Calculated properties

According to PET-OMat-S (machine-learned potential), monoclinic RuNbN2 (P2/m) has an E_form of -0.18 eV/atom.
According to DFT (PBEsol), orthorhombic GeSiO4 (Fmmm) (under an applied pressure of 16 GPa) has an atomic volume of 17.1 A^3/atom.